DFT results

hydrogen-covered 2×1 silicon (001) surface, band of the Ge-H stretch of GeH2 bonded to two Si (the higher in wavenumber of 2 such; one mode per cell) at the reacting site before the step H* + H* → H2(g) (with one atom from each of two neighbouring top atoms that aren't dimerised (SiH-H and GeH-H); each site atom also has an outer H), 2.4 nm² per periodic cell by DFT-PBEsol (remark: not checked against measurements; rough, from few k-points) → integrated IR absorption intensity per cell, summed over both in-plane polarisations 160 km/mol
a-SiO2 terminated by OH at an areal density of 4.1 nm⁻², band of the O-H stretch of hydrogen-bonded OH bonded to Si (the higher in wavenumber of 2 such; 2 modes per cell), 1.5 nm² per periodic cell by DFT-PBEsol (remark: not checked against measurements; one small patch, and a learned potential made the glass; rough, from few k-points) → integrated IR absorption intensity per cell, summed over both in-plane polarisations 1900 km/mol
β-Si3N4(0001) with surface densities of 6.0 nm⁻² for NH2 and 6.0 nm⁻² for NH, band of the wag of NH2 bonded to two Si (one mode per cell) at the reacting site after the step N-H* + MoF6 → N-MoF5* + HF, 1.5 nm² per periodic cell by DFT-PBEsol (remark: not checked against measurements; the product may have lower forms) → IIR per cell (E ⊥ surface) 8.5 km/mol